- tetragonal perovskite BaTiO₃, potassium atom occupying a titanium lattice site, μi = μi(pure element) for every species: HSE06 hybrid DFT (remark: the perfect host is probably unstable at 0 K; a hybrid suits this metal reservoir poorly; not checked against measurements) defect formation enthalpy with the Fermi energy at midgap 8.83 eV, preferred defect charge q with the electron chemical potential at mid-gap -3 e, formation energy in the -3 charge state with the Fermi level at the valence band maximum 13.85 eV
- first transition state in the aqueous cleavage of the Ge-Ge bond of Ge(GeH3)2(OH)-GeH3 (a cluster model of germanium) by HF with H3O⁺, 3 further explicit waters, etchant at 1 mol/L, its parts already together, associative path; at this point: Ge-F forms and H transfer: ωB97M-V/SMD//B3LYP-D4 (remark: a structure keeps a stray imaginary mode) Ge-Ge Wiberg bond order (bond to the leaving group) 0.97, net atomic charge of the germanium centre from intrinsic atomic orbitals 0.39 e, IAO charge on the leaving Ge 0.31 e, Wiberg bond index (WBI) for the incipient Ge–F bond 0.17